Task: estimate the LAK on r2SCAN geometries result for an O atom (of a hydroxyl; neighbours Ga at 1.92 Å (which has 4 O), In at 2.21 Å (5 O); H at 0.992 Å; 0.99 Å from the defect) at interstitial H (charge -1; as a hydroxyl; nearest metals Ga at 2.5 Å, Zn at 2.7 Å, In at 2.8 Å, In at 3.1 Å and In at 3.1 Å) in low-density a-InGaZnO4 (ρ = 4.75 g/cm³) (remark: such values missed their lab check; a learned potential made the glass; metals trap two of the electrons, and in HSE06 such forms are almost never as stable as charge +1; includes a lasting rearrangement of the glass).
Answer: quadrupole coupling C_Q of ¹⁷O 6.28 MHz and field-gradient asymmetry η 0.72